With r2SCAN+rVV10, we obtain for a Ga atom (in BrGa; bonded to Br, and to 3 Cu of the surface) of reacted GaBr3 (split into BrGa (on Cu) and 2 × Br (on Cu)) on uncovered (111) face of copper (coverage 1.14 × 10¹⁴ cm⁻²) (remark: other products may be lower) a bond length Ga-Br of 2.26 Å, a shortest bond length Ga-Cu (to the surface) of 2.39 Å, a longest bond length Ga-Cu (to the surface) of 2.42 Å and a height above the adsorbate-free surface's top heavy atom of 1.9 Å.
With r2SCAN+rVV10, we obtain for CH4 adsorbed on the bare (111) facet of Au (molecular adsorption, coverage 0.86 nm⁻²) (remark: the real surface's reconstruction is left out) a net Bader charge on the adsorbate of -0.01 e and a work function change on adsorption of -0.09 eV.
Calculations on the O-Mg pair (ON–MgB) in h-BN in P63/mmc (at the measured lattice, charge +1, spin 1/2, about Cs symmetry, nucleus: B with 3 N at 1.43 to 1.47 Å, 1.43 Å from the atom with the most spin, mean of 2 alike) with DD-PBE0 on HSE06 geometries yield an isotropic ¹¹B hyperfine coupling a of -2.32 MHz, an axial ¹¹B hyperfine coupling b (A∥ = a + 2b) of 4.50 MHz, a quadrupole coupling eQVzz/h of ¹¹B of 3.64 MHz and a net spin on the atom (in its Voronoi cell) of 0.010 electrons.
With r2SCAN ΔSCF, we obtain for an O atom (neighbours Zn at 1.89 Å (which has 4 O), In at 2.02 Å (4 O), In at 2.11 Å (5 O); 3.56 Å from the defect) at an O vacancy holding one H (charge +1; as H on metal; the missing O was bonded to 1 In, 2 Ga and 1 Zn; nearest metals Ga at 1.8 Å, In at 2.0 Å, Ga at 2.6 Å, Zn at 3.1 Å and Ga at 3.2 Å) in a-InGaZnO (In:Ga:Zn = 3:2:1) (remark: not checked against measurements; a learned potential made the glass; without the cell's charged background, about 0.2 eV higher per unit of positive charge) a core-level O 1s binding-energy shift (relative to its element's mean in the defect-free film) of 0.07 eV.
With RPBE//rev-vdW-DF2, we obtain for the reaction Ru(C6H6)(chd)* → Ru(cyclo[CH2CHCHCHCHCH])(C6H6)* + H* on Ru(10-15) precovered with 5.9 NH per nm² (1.69 nm² cell, chd: 1,3-cyclohexadiene) (remark: the barrier may be far too high, as the path may not begin at the reactant's lowest pose; the layer rearranges into a higher form than its reference, and a lower one may exist; the search may have missed a lower arrangement of the layer; DFT didn't follow the whole path; the clean surface's value is doubtful) an energy of the transition state less that on the clean surface, both relative to the gas of 2.38 eV.
Calculations on the gas-phase protolysis BBr(OH)2 + H2O → B(OH)3 + HBr with ωB97X-D3(BJ) yield a reaction entropy at 298 K and 1 bar of -13.6 J/(mol K) and a zero-point contribution to the reaction enthalpy of -2.5 kJ/mol.
Calculations on the initial intermediate in aqueous-phase Hf–O bond breaking by HF in the Hf(OH)3–OHf(OH)3 cluster model of HfO2 (no further explicit waters, etchant at 1 mol/L, a path on which the metal first binds the new group; at this point: with the bond whole and a new group other than water on the metal) with ωB97M-V/SMD//B3LYP-D4 yield a Hf-O Wiberg bond order (bond to the leaving group) of 0.82, an intrinsic atomic orbital charge on the central Hf of 1.84 e, an intrinsic atomic orbital charge on the leaving O of -0.86 e and a Hf-F Wiberg bond order (new bond) of 0.69.
With r2SCAN + Landauer transport, we obtain for the S-decorated Σ9 (114)[1-10] symmetric tilt grain boundary in fcc Ir (interstitial impurity, 0.8 impurity atoms per nm²) (remark: this method missed its lab check on pure metals' clean boundaries; a lower structure may exist; may not be converged) a specific resistance added to the clean boundary's of 0.031 fΩ m², a specific resistance of 0.581 fΩ m², a mean electron reflection probability of 54.3 % and a Landauer conductance per area of 0.9345 ×10¹⁵ S/m².
With HSE, we obtain for Sn on Hf's site next to interstitial Li in monoclinic HfO2 in P21/c (net spin 0 μB at charge +1 and 1 μB at charge 0) (remark: one charge is never the lowest (negative U); the host also self-traps holes; from an extrapolated curve; such barriers missed their lab check, and real ones can be far lower) a Marcus capture barrier (hole capture at charge 0) of 2.02 eV.
With HISS, we obtain for Cu on Y's site in cubic Y2O3 in Ia-3 (on the Y site with 6 O neighbours at a mean 2.28 Å, net spin 1 μB at charge +1 and 2 μB at charge 0, in a metastable form at charge +1) (remark: may be a broken-symmetry spin state; such values missed their lab check) an emission width at 0 K (electron capture at charge +1) of 0.43 eV.
With harmonic transition-state theory on RPBE//rev-vdW-DF2, we obtain for the reaction Ni(CH2CHCH2)2* + H* → Ni(CH2CHCH2)* + CH3CHCH2* on Al-terminated Ni2Al3(10-11) (remark: a lower path, on which other bonds change too, may exist; an earlier saddle may be higher) a log10 of the forward rate constant in s⁻¹ (200 °C, per site at unit coverages) of -1.3, a log10 of the forward rate constant in s⁻¹ (300 °C, per site at unit coverages) of 1.2, a log10 of the forward rate constant in s⁻¹ (400 °C, per site at unit coverages) of 2.9 and a log10 of the backward rate constant in s⁻¹ (300 °C, per site at unit coverages) of -6.4.
With HSE06 ΔSCF on r2SCAN+rVV10 geometries, we obtain for a surface O atom (bonded to 2 Ga, and to C of the adsorbate; 0.9 Å above the adsorbate-free surface's top heavy atom) beside intact adsorbed HCOOH on beta-Ga2O3 (010) (clean surface) (coverage 0.73 × 10¹⁴ cm⁻²) (remark: its lab check passed, but had no case like this; the surface is metastable, as it has a lower form; at best metastable, as a reacted form is lower; a bond of the surface opens) a core-level O 1s binding energy (from the vacuum level of the adsorbate-free surface, calibrated to one measured line) of 537.71 eV and a core-level O 1s binding-energy shift (relative to the substrate's own line) of 1.41 eV.
With r²SCAN, we obtain for an O atom (neighbours Ga at 2.08 Å (which has 5 O), In at 2.17 Å (4 O), In at 2.25 Å (5 O), In at 2.32 Å (6 O); 3.05 Å from the defect) at an O vacancy (charge +2; the missing O was bonded to 3 In; nearest metals In at 2.3 Å, In at 2.6 Å, Ga at 2.9 Å, In at 3.3 Å and Ga at 3.4 Å) in amorphous ternary oxide containing indium and gallium in a mole ratio of 2 to 1 (remark: such values missed their lab check; a learned potential made the glass) a quadrupole coupling C_Q of ¹⁷O of 5.29 MHz and a field-gradient asymmetry η of 0.77.
With r2SCAN on r2SCAN+rVV10 geometries, we obtain for a Cl atom (in CH3Cl2Si; bonded to Si, and to Ti of the surface; one of 2 alike) of reacted SiMeCl3 (split into CH3Cl2Si (on Ti) and Cl (on Ti)) on bare TiN(100) (coverage 0.86 per nm²) (remark: other products may be lower) a Bader charge of Cl (ground state) of -0.76 e, a Bader charge of Cl (with the core hole, counting its charge) of -0.07 e, an adsorbate's gain of Bader electrons with the core hole (which overstates the charge transfer) of 0.45 and a range of the initial-state Cl 2p3/2 shifts over the like atoms (highest less lowest) of 0.06 eV.
Calculations on the elementary step Al(CH3)2Cl2(ads) + Cu(ads) → Al(CH3)Cl2(ads) + Cu(CH3)(ads) on θ-CuAl2(101) (Al/Cu termination) with rev-vdW-DF2 (remark: a lower path, on which other bonds change too, may exist) yield a Al-C distance in the transition state (breaking bond) of 3.60 Å, a C-Cu distance in the transition state (forming bond) of 1.99 Å, a magnitude of the transition state's imaginary frequency (rigid slab) of 55 cm-1, a net Bader charge on the adsorbate in the transition state of -1.06 e and a zero-point correction to the forward barrier of -0.01 eV.
With PBEsol on HSE06 geometries, we obtain for B on Ga's site next to Ga on As's site in zinc-blende GaAs in F-43m (charge +1, spin 1/2, about Cs symmetry, nucleus: As with 4 Ga at 2.45 to 2.48 Å, 3.79 Å from the atom with the most spin, mean of 2 alike) (remark: probably depends on the cell's size; the isotropic part lacks core polarization; in a test radical the isotropic part was over 25% off the all-electron value) an isotropic ⁷⁵As hyperfine coupling a of 26.8 MHz and an axial ⁷⁵As hyperfine coupling b (A∥ = a + 2b) of 10.9 MHz.
With LAK on r2SCAN geometries, we obtain for an O atom (bonded to 1 Ga and 2 Zn; 3.37 Å from the defect) at an O vacancy (charge 0; the missing O was bonded to 1 Ga and 2 Zn; nearest metals Ga at 1.5 Å, Zn at 1.5 Å, Zn at 1.8 Å, Ga at 3.1 Å and Zn at 3.2 Å) in amorphous ternary oxide containing gallium and zinc in a mole ratio of 1 to 5 (remark: such values missed their lab check; a learned potential made the glass) a quadrupole coupling C_Q of ¹⁷O of 4.41 MHz.
With r²SCAN, we obtain for beryllium on the aluminum sublattice at a threading edge dislocation with b = 1/3⟨11-20⟩ in hexagonal AlN in P63mc (Burgers vector 1/3⟨11-20⟩, line along [0001], glide plane (1-100), core structure: 4 ring, one defect per 10.0 Å of line) (remark: not checked against measurements) a transition level above the bulk valence band (0/-1, at the core) of 1.07 eV and a transition level above the bulk valence band (0/-1, in the bulk) of 0.51 eV.
Calculations on the As adatom defect in free-standing monolayer MoS2 (2H phase) with r2SCAN+rVV10+SOC (remark: the same atoms are lower as another defect; such values missed their lab check) yield a transition level above valence band (+1/0) of 0.43 eV, a transition level below conduction band (+1/0) of 1.30 eV, a transition level relative to the vacuum level (+1/0) of -5.70 eV, a transition level above valence band (0/-1) of 1.75 eV, a transition level below conduction band (0/-1) of -0.02 eV and a transition level relative to the vacuum level (0/-1) of -4.38 eV.
Calculations on the S-Bi pair (SSi–BiSi) in diamond cubic Si in Fd-3m (charge 0, spin 1/2, about Cs symmetry, nucleus: Si with 4 Si at 2.35 to 2.37 Å, 3.73 Å from the atom with the most spin, mean of 2 alike) with PBEsol on HSE06 geometries (remark: probably depends on the cell's size; the isotropic part lacks core polarization) yield an isotropic ²⁹Si hyperfine coupling a of -15.3 MHz and an axial ²⁹Si hyperfine coupling b (A∥ = a + 2b) of -0.73 MHz.
With LDA on r2SCAN+rVV10 geometries, we obtain for an orthorhombic (Pca2_1) HfO2(001) ferroelectric capacitor with B-terminated TiB2(0001) electrodes at zero bias (8 cation layers, mismatch taken up by straining the AlB2-type TiB2, abrupt interfaces, no domain walls, P = 0 taken at cubic fluorite) (remark: the same calculation in HSE06 missed its lab check) a hole barrier (interface that the polarization points toward) of 1.60 eV.
With RPBE on rescaled r2SCAN geometries, we obtain for a self-supporting film (orientation (100), thickness 0.22 nm) of cubic TaN in Fm-3m (1-atomic-layer slab) (remark: not checked against measurements) an excess energy over the bulk crystal (0 K) of 0.841 eV/atom and an excess energy per nominal surface area (0 K) of 1.37 J/m².
Calculations on the gas-phase dissociative ionization e⁻ + PtMe3(NH2) → PtMe2(NH2) + CH3⁺ + 2 e⁻ with ωB97M-V//ωB97X-D3(BJ) (remark: not checked against measurements) yield a thermochemical threshold energy at 0 K of 11.72 eV.
With PBEsol ΔSCF on HSE06 geometries, we obtain for a Si atom (bonded to 4 O at 1.60 to 1.67 Å; 2.3 Å from the defect's centre; 1.7 Å into the amorphous SiO2 from the interface) at interstitial H (charge +1; 1.4 Å into the amorphous SiO2 from the interface) in a stack of o-phase HfO2(100) on an amorphous SiO2 layer (remark: atoms' shifts narrowly missed their lab check; one small model of the interface; the frozen core made Si's shifts 12% too large in test molecules) a core-level Si 2p binding-energy shift (relative to the mean line inside the amorphous SiO2 without the defect) of 0.45 eV, an initial-state part of the Si 2p shift (relative to the mean line inside the amorphous SiO2 without the defect) of 0.83 eV and a final-state (screening) part of the Si 2p shift (relative to the mean line inside the amorphous SiO2 without the defect) of -0.38 eV.